Crystal & Theory & Remark & Result \\
\hline
Ni(CO)4 adsorbed on Al/Ni-terminated NiAl(110) & RPBE//rev-vdW-DF2 & the same calculation in rev-vdW-DF2 missed its lab check & adsorption energy E_ads (negative = bound) 0.63 eV; formation energy relative to Ni(s), CH4(g), H2O(g) and H2(g) 8.85 eV \\
Si-terminated CoSi2(111) slab with one Hf atom substituted for Si in its uppermost atomic plane & BEEF-vdW on rescaled rev-vdW-DF2 geometries & the same calculation in rev-vdW-DF2 missed its lab check on pure metals; the thin clean slab is slightly more stable with its upper planes slid & Hf_Si defect formation energy with chemical potentials from solid Hf and solid Si 0.31 eV; segregation energy E_seg with respect to the same type of site at a depth of 6.1 Å (negative if this site is favoured) -0.14 eV \\